First-principles data

Nb4CrN5 [I4/mmm] / GGA-PBEsol (remark: not the ground state; doubtful) / magnetization M 0.26 Bohr magnetons per atom
NaBiF6 [Fm-3m], neutral Na vacancy, 32-atom cell / GGA-PBEsol (remark: doubtful) / total magnetic moment per cell 0.997 μB
CsGdCdTe3 [Cmcm], Sb substituting for Te (3-fold site), 1 in 18 / B3LYP / theoretical widest gap in the density of states around EF 1.253 eV / theoretical E_gap (HOMO-LUMO) 0.781 eV / total magnetic moment per cell 41 μB / maximum spin magnetic moment on a single atom 6.862 μB
ZrPtS2Se2 [Pm], sheet, 1 layer / r2SCAN+D3(BJ) / mh* (harmonic average over directions) 0.691 m0
tetragonal In(100) surface [I4/mmm, No. 139], 15.4 Å slab / r²SCAN / E_vac − EF 3.94 eV [measured: In (I4/mmm): work function = 4.2 eV]
SnGeCr2Te6, sheet / SCAN / magnetization M 0.60 Bohr magnetons per atom
monoclinic Zr6Co4GeSi5 [Cm, No. 8] / MACE-MPA-0 (machine-learned potential) / bulk modulus 157 GPa
IrO2, (100) film, ca. 11 Å thick / GGA-PBEsol / mean density of states in a window of roughly ±0.2 eV centred on EF 0.792 states/eV per atom